DFT results

Calculations on Mg located at the Σ5 (001) twist grain boundary of fcc Cu (substituted for Cu where the boundary is most open, one solute atom per 0.64 nm² of grain boundary) with DFT-r2SCAN (remark: this method missed its lab check) yield an E$_{seg}$ vs. substitutional solute in bulk Cu (E$_{seg}$ < 0: segregation favored) of -0.47 eV.